DFT results

Formula, System, Method, Remark, Result
bare monoclinic HfO2(001), "etch step *Hf + *OH + HBr(g) → *Hf-Br + H2O(g) (HBr turning OH into H2O; once the site has reacted with 1 HBr), 1.06 nm² cell", RPBE//r²SCAN+rVV10, "not checked against measurements; a higher saddle may lie on the way; a lower path may exist; the reference surface relaxed to a lower form; the saddle covers only a later part of the step; the surface is metastable, as it has a lower form", E(TS) − E(adsorbed state) 0.21 eV; saddle-point energy relative to the separated reactants 0.20 eV; overall activation barrier including product desorption (maximum energy increase from any state to a subsequent one) 0.21 eV
reaction SiH2(OH)2(g) + e⁻ → SiH2(OH)(g) + OH⁻(g), -, PBE0-D3(BJ)//ωB97X-D3(BJ), not checked against measurements, thermodynamic energy threshold E_thr at 0 K 3.78 eV
"TiCl4 on Ge(100)(2×1) with a single SH and a single H on each dimer, the SH groups aligned on one side of the row", "molecular adsorption, coverage 0.78 nm⁻²", rev-vdW-DF2//r²SCAN+rVV10, not checked against measurements, adsorption energy (negative if bound) -0.38 eV
HF adsorbate on Si(111) with a complete Si–F termination layer, "molecular adsorption, coverage 0.87 nm⁻²", RPA+rSE@PBEsol//r²SCAN+rVV10, not checked against measurements; an idealized termination, adsorption energy (negative if bound) -0.14 eV